## LaSc<sub>2</sub>S<sub>4</sub>I (space group P4/mmm, #123), neutral scandium monovacancy, 32-atom host supercell
GGA-PBE results
calculated largest gap near E<sub>F</sub>: 1.320 eV
calculated E<sub>LUMO</sub> − E<sub>HOMO</sub>: 0.000 eV

## HfSn<sub>3</sub>O<sub>8</sub> (space group P2/m, #10), gallium substitutional on tin (site 2 of 2), 1/6 substitution
LDA results
remark: doubtful: it includes the strain energy of another functional's geometry
substitutional energy: 1.38 eV

## Na<sub>2</sub>Al<sub>2</sub>SiGe (space group P4mm, #99), neutral sodium antisite on the germanium site, 24-atom host supercell
GGA-PBE results
avg. 1NN radial relaxation around the defect (+ outward, − inward): -0.011 Å
largest displacement magnitude among host-lattice atoms: 0.352 Å

## NbWS<sub>3</sub>Te (space group P3m1, #156), tantalum substitutional on niobium, 1/4 substitution
r²SCAN results
remark: doubtful: it includes the strain energy of another functional's geometry
substitutional energy: 0.20 eV